{"formula": "CrF4(H2O)2⁻ (aq)", "case": "octahedral coordination, spin quartet", "xc": "ωB97M-V/SMD//B3LYP-D4 with no outer waters", "intrinsic atomic orbital charge on Cr [e]": 1.62, "mean intrinsic atomic orbital charge per F ligand [e]": -0.72, "mean intrinsic atomic orbital charge per water ligand [e]": 0.13, "intrinsic atomic orbital charge on the most positive H [e]": 0.434, "spin population on Cr": 2.83}
{"formula": "aqueous [Cr(HO2)3(H2O)3]", "case": "octahedral, quartet, ligand bound by 3 O, protonated at O ×3; ligand, in any protonation state: peroxide", "xc": "ωB97M-V/SMD//B3LYP-D4 with no outer waters", "intrinsic atomic orbital charge on Cr [e]": 1.45, "mean intrinsic atomic orbital charge per HO2 ligand [e]": -0.58, "mean intrinsic atomic orbital charge per water ligand [e]": 0.10, "intrinsic atomic orbital charge on the most positive H [e]": 0.433, "spin population on Cr": 2.93}
{"formula": "[Cr(H3SiO4)(H2O)5]2+ (solvent: water)", "case": "octahedral, quartet, ligand bound by 1 O, protonated at O ×3; ligand, in any protonation state: silicate", "xc": "ωB97M-V/SMD//B3LYP-D4 with no outer waters", "intrinsic atomic orbital charge on Cr [e]": 1.58, "intrinsic atomic orbital charge on the H3SiO4 ligand [e]": -0.48, "mean intrinsic atomic orbital charge per water ligand [e]": 0.18, "intrinsic atomic orbital charge on the most positive H [e]": 0.449, "spin population on Cr": 2.90}
{"formula": "aqueous [Cr(C2H8N2)(H2O)4]³⁺", "case": "octahedral, quartet, ligand bound by 2 amine N; ligand, in any protonation state: ethylenediamine", "xc": "ωB97M-V/SMD//B3LYP-D4 with no outer waters", "intrinsic atomic orbital charge on Cr [e]": 1.55, "intrinsic atomic orbital charge on the ethylenediamine ligand [e]": 0.62, "mean intrinsic atomic orbital charge per water ligand [e]": 0.21, "intrinsic atomic orbital charge on the most positive H [e]": 0.454, "spin population on Cr": 3.03}
{"formula": "water-solvated [CrCl3(H2O)3] complex", "case": "octahedral coordination, spin quartet", "xc": "ωB97M-V/SMD//B3LYP-D4 with no outer waters", "intrinsic atomic orbital charge on Cr [e]": 1.33, "mean intrinsic atomic orbital charge per Cl ligand [e]": -0.61, "mean intrinsic atomic orbital charge per water ligand [e]": 0.17, "intrinsic atomic orbital charge on the most positive H [e]": 0.442, "spin population on Cr": 2.95}
{"formula": "aqueous [Cr(H2O)6]³⁺", "case": "octahedral, quartet", "xc": "ωB97M-V/SMD//B3LYP-D4 with no outer waters", "intrinsic atomic orbital charge on Cr [e]": 1.64, "mean intrinsic atomic orbital charge per water ligand [e]": 0.23, "intrinsic atomic orbital charge on the most positive H [e]": 0.457, "spin population on Cr": 2.94}
{"formula": "[CrCl2(OH)3(H2O)]2− in water", "case": "octahedral coordination, spin quartet", "xc": "ωB97M-V/SMD//B3LYP-D4 with no outer waters", "intrinsic atomic orbital charge on Cr [e]": 1.39, "mean intrinsic atomic orbital charge per Cl ligand [e]": -0.74, "mean intrinsic atomic orbital charge per hydroxide ligand [e]": -0.66, "intrinsic atomic orbital charge on the water ligand [e]": 0.08, "intrinsic atomic orbital charge on the most positive H [e]": 0.415, "spin population on Cr": 2.91}
{"formula": "[Cr(NH3)(OH)(H2O)4]2+ (solvent: water)", "case": "octahedral coordination, spin quartet", "xc": "ωB97M-V/SMD//B3LYP-D4 with no outer waters", "intrinsic atomic orbital charge on Cr [e]": 1.55, "intrinsic atomic orbital charge on the ammonia ligand [e]": 0.27, "intrinsic atomic orbital charge on the hydroxide ligand [e]": -0.55, "mean intrinsic atomic orbital charge per water ligand [e]": 0.18, "intrinsic atomic orbital charge on the most positive H [e]": 0.448, "spin population on Cr": 2.93}
{"formula": "aqueous [CrCl(H2O)5]²⁺", "case": "octahedral, quartet", "xc": "ωB97M-V/SMD//B3LYP-D4 with no outer waters", "intrinsic atomic orbital charge on Cr [e]": 1.52, "intrinsic atomic orbital charge on the Cl ligand [e]": -0.55, "mean intrinsic atomic orbital charge per water ligand [e]": 0.21, "intrinsic atomic orbital charge on the most positive H [e]": 0.454, "spin population on Cr": 2.94}
{"formula": "water-solvated [CrOF4(H2O)] complex", "case": "distorted octahedral, S = 0", "xc": "ωB97M-V/SMD//B3LYP-D4 with no outer waters", "intrinsic atomic orbital charge on Cr [e]": 1.70, "mean intrinsic atomic orbital charge per F ligand [e]": -0.42, "intrinsic atomic orbital charge on the oxo ligand [e]": -0.10, "intrinsic atomic orbital charge on the water ligand [e]": 0.10, "intrinsic atomic orbital charge on the most positive H [e]": 0.428}